Computed values

crystal & symmetry & case & method & remark & result \\
\hline
IrI3 adsorbed on Ir(111) & - & - & rev-vdW-DF2 & - & ΔZPE_ads 0.02 eV; total net Bader charge summed over the adsorbate atoms 0.03 e; adsorption-induced work function change at a coverage of one adsorbate per 1.03 nm² -0.74 eV; upper end of the adsorbate's harmonic vibrational spectrum 148 1/cm \\
the gas-phase ion-pair formation e⁻ + TaOF3 → TaOF2⁺ + F⁻ + e⁻ & - & - & ωB97M-V//ωB97X-D3(BJ) & not checked against measurements & thermochemical threshold E$_{th}$(0 K) 12.20 eV \\
Al in place of one Ni atom 2.1 Å below the Al/Ni-terminated NiAl(110) surface & - & - & rev-vdW-DF2 & this method missed its lab check on pure metals & E$_{sub}$ (Al from Al(s), Ni to FM Ni(s)) 1.28 eV; E$_{seg}$ (vs. equivalent site 4.2 Å deep, negative when this site is preferred) -0.45 eV \\
P substituting for Si at the Σ5 (310)[001] symmetric tilt grain boundary in fluorite NiSi2 & - & one solute atom per 0.92 nm² & RPBE & not checked against measurements & segregation energy at the most stable site, relative to a substitutional site in bulk NiSi$_2$ (negative = favorable segregation) -0.71 eV \\
Ta$_4$N$_5$ & I4/m & $\mathrm{Si_{Ta}}$ defect & RPBE on r²SCAN geometries & not checked against measurements & dissolution energy of Si with elemental bulk Si and Ta as reference states 2.63 eV \\
CHCCHCHC* dissociation into CCHCHC* and CH* on Co(0001) & - & - & rev-vdW-DF2 & - & breaking C–C bond length in the transition state 1.89 Å; magnitude of the imaginary frequency at the transition state in the rigid-slab approximation 453 1/cm; q$_{ads}$(TS), net Bader charge -1.34 e; ΔZPE‡ (forward) -0.07 eV \\
amorphous multicomponent oxide with In, Ga and Zn cations in a mole ratio of 5:1:3 & - & O atom (bonded to 1 In, 1 Ga and 1 Zn; 2.99 Å from the defect) at interstitial H (charge -1; as a hydroxyl; nearest metals Zn at 2.5 Å, Zn at 2.6 Å, Zn at 2.6 Å, In at 2.9 Å and In at 2.9 Å) & HSE06 on r²SCAN geometries & such values missed their lab check; a learned potential made the glass; metals trap two of the electrons, and in HSE06 such forms are almost never as stable as charge +1; includes a lasting rearrangement of the glass & ¹⁷O quadrupolar coupling constant C_Q 4.86 MHz \\
amorphous multicomponent oxide with In, Ga and Zn cations in a mole ratio of 1:1:4 & - & Ga atom (bonded to 5 O; 3.72 Å from the defect) at an O vacancy (charge +2; the missing O was bonded to 1 In and 3 Zn; nearest metals Zn at 2.0 Å, Zn at 2.3 Å, In at 2.4 Å, Zn at 2.6 Å and Zn at 3.3 Å) & r2SCAN & such values missed their lab check; a learned potential made the glass & ⁷¹Ga C_Q -12.9 MHz; EFG asymmetry parameter η 0.72 \\
cubic diamond (carbon) & - & $\mathrm{H_{i}}$-$\mathrm{V_{C}}$ associate, charge 0, spin 3/2, about C3v symmetry, nucleus: C with 4 C at 1.49 to 1.55 Å, 1.49 Å from the atom with the most spin, mean of 3 alike & r²SCAN on HSE06 geometries & a state with opposed spins is lower; not HSE06's ground state & ∫(ρ↑ − ρ↓) dV over the atom's Voronoi cell 0.002 electrons \\
unsupported (100) nanosheet comprising 6 cationic layers of orthorhombic Pca21-Hf$_{0.5}$Zr$_{0.5}$O$_2$ & - & polar axis c, Hf and Zr in alternate planes, 1×2 cell, bare, doped with 1 Ti for Hf per 51 Å² cell, dopants in the middle layers & r²SCAN+rVV10 & not checked against measurements; the doped film is only metastable; the k-mesh can miss a band edge & ionisation energy (face with the higher vacuum level before doping) 7.59 eV; ionisation energy (face with the lower vacuum level before doping) 7.41 eV; electron affinity (face with the higher vacuum level before doping) 4.41 eV; electron affinity (face with the lower vacuum level before doping) 4.23 eV; calculated electronic band gap (counting any surface states) 3.2 eV \\
gas-phase dissociative ionization e⁻ + ReMe3 → ReMe2 + CH3⁺ + 2 e⁻ & - & - & PBE0-D3(BJ)//ωB97X-D3(BJ) & not checked against measurements & thermochemical threshold E$_{th}$(0 K) 12.67 eV \\
hydroxylated alpha-Al$_2$O$_3$ (0001) surface with 15.3 bridging OH groups per square nanometre & - & reaction O-SiMe3* + NH3 → O-H* + SiMe3(NH2) (inhibitor's displacement; following O-H* + SiMe3(NMe2) → O-SiMe3* + HNMe2; the grafted Si is bonded to one O of the surface), periodic surface cell, 1.37 nm² & transition-state theory on HSE06-D3(BJ)//r²SCAN+rVV10 & not checked against measurements & base-10 logarithm of the per-site rate (s⁻¹, per free site) of barrier crossing from the gas at 1 Torr and 100 °C -23.5; base-10 logarithm of the per-site rate (s⁻¹, per free site) of barrier crossing from the gas at 1 Torr and 200 °C -18.2; base-10 logarithm of the per-site rate (s⁻¹, per free site) of barrier crossing from the gas at 1 Torr and 300 °C -14.7; base-10 logarithm of the per-site rate (s⁻¹, per free site) of barrier crossing from the gas at 1 Torr and 400 °C -12.2; log10 of the rate constant in s⁻¹ from the adsorbed state at 100 °C -19.1; log10 of the rate constant in s⁻¹ from the adsorbed state at 200 °C -12.7 \\
the aqueous cleavage of the Si-Si bond of Si(SiH3)2(OH)-SiH3 (a cluster model of silicon) by F⁻ & - & 4 further explicit waters, etchant at 1 mol/L, an alternative to the lowest path found, associative path & PBE0-D3(BJ)/SMD//B3LYP-D4 & this method missed its lab check & Gibbs energy of activation at 25 °C taken as the largest increase from the reactants or any preceding minimum 72.1 kJ/mol \\
solid Zr(C17H29)(C7H7) (C17H29 has SMILES CC(C)c1c[c-](C(C)C)c(C(C)C)c1C(C)C, C7H7 has SMILES C1=CC=C[CH-]C=C1) & - & molecular crystal, space group P21/c, 4 formula units per primitive cell & rev-vdW-DF2 & this method missed its lab check on differences between like compounds; this functional's sublimation energies depend on the pseudopotentials & sublimation energy excluding zero-point and thermal contributions 137.4 kJ/mol; ΔH$_{sub}$(298 K) estimated as ΔE$_{static}$ − 2RT 132.4 kJ/mol; E$_{coh}$ (relative to isolated molecules at the in-crystal geometry) 142.4 kJ/mol; molecular relaxation energy (gas-phase minimum minus isolated molecule at its crystal geometry) -5.0 kJ/mol \\
a-InGaZnO$_4$ model prepared by cooling at 270 K/ps & - & O atom (bonded to 3 In and 1 Zn; 3.67 Å from the defect) at interstitial H (charge -1; as H on metal; nearest metals Zn at 1.7 Å, In at 1.8 Å, Zn at 2.9 Å, Ga at 3.2 Å and In at 3.4 Å) & HSE06 on r²SCAN geometries & such values missed their lab check; a learned potential made the glass; usually not the lowest form at this charge; includes a lasting rearrangement of the glass & ¹⁷O quadrupolar coupling constant C_Q -1.93 MHz \\
amorphous ternary oxide containing indium and gallium in a mole ratio of 3 to 1 & - & O atom (bonded to 4 In; 2.71 Å from the defect) at interstitial H (charge -1; as a hydroxyl; nearest metals In at 2.6 Å, In at 2.6 Å, In at 2.6 Å, In at 2.8 Å and In at 3.1 Å) & r2SCAN & such values missed their lab check; a learned potential made the glass; it may ionize in a larger cell; metals trap two of the electrons, and in HSE06 such forms are almost never as stable as charge +1; includes a lasting rearrangement of the glass; the sign means little, as η is near 1 & ¹⁷O quadrupolar coupling constant C_Q 2.70 MHz; EFG asymmetry parameter η 0.95 \\
w-aluminum nitride & - & $\mathrm{N_{i}}$-$\mathrm{H_{i}}$ associate, charge 0, atom: Al with 5 N at 1.87 to 2.10 Å, 1.9 Å from the defect & HSE06 ΔSCF on r²SCAN geometries & such values missed their lab check, which had only other elements & Al 2p core-level binding energy shift from the defect-free crystal 0.07 eV \\
surface reaction AlH(CH$_3$)Br* → Al(CH$_3$)Br* + H* on the Al-terminated γ-TiAl(110) surface & - & - & rev-vdW-DF2 & this method puts whole depositions too far uphill & ΔE$_r$ (each adsorbed species calculated separately) -0.51 eV \\
Ti2AlC & P63/mmc & interstitial Ru & RPBE on r²SCAN geometries & not checked against measurements & E$_{sol}$(Ru) vs. bulk Ru 0.62 eV \\
the reaction CHCHCHCHCH* → CHCHCHCCH* + H* on Si-terminated hexagonal MoSi2(10-11) & - & - & harmonic transition-state theory on r²SCAN+rVV10//rev-vdW-DF2 & the same calculation in rev-vdW-DF2 missed its lab check on barriers & 200 °C forward rate constant, log10(k/s⁻¹) 3.7; 300 °C forward rate constant, log10(k/s⁻¹) 5.3; 400 °C forward rate constant, log10(k/s⁻¹) 6.5; 300 °C reverse rate constant per site at unit coverages, log10(k/s⁻¹) 2.0 \\
β-silicon nitride & - & migration of the $\mathrm{O_{N}}$–$\mathrm{V_{N}}$ pair, path: the lowest for long-range travel along one line, charge +2 & DD-r²SCAN & the pair may not be bound; not checked against measurements & migration barrier 5.14 eV \\
amorphous SiO2 with 4.1 OH per nm² & - & bis(cyclopentadienyl)ruthenium adsorbed on a full inhibitor layer of butylphosphonic acid (bound by BuPO3H2 + OH* → PC4H10O3* + H2O; 3.4 per nm²), 1.45 nm² cell, gas at 10 Pa & transition-state theory on rev-vdW-DF2//r²SCAN+rVV10 & not checked against measurements; one patch of a glass that a learned potential made; the slab has a lower form; with estimated vibrations & log10 θ$_{eq}$ of the intact molecule at 250 °C, neglecting reactions -6.2 \\
gaseous Mo(NtBu)(OH)2 & - & name: (tert-butylimido)dihydroxomolybdenum & r²SCAN-D4//ωB97X-D3(BJ) & not checked against measurements & VDE of the anion 0.96 eV \\
fluorinated monoclinic HfO2(001), with 7.6 bridging F per nm² & - & etch step *HfF2 + *O + HF(g) + H2O(g) → *HfF2-F + *O-H + H2O(g) (HF splitting its H-F bond over HfF2 and O, with H2O as the proton's relay), 1.06 nm^2 surface supercell & RPBE//r²SCAN+rVV10 & not checked against measurements; no saddle was found; the barrier from the intact adsorbed state is unknown; the surface is metastable, as it has a lower form & effective barrier including desorption, defined as the largest rise from any state to a later state 0.35 eV \\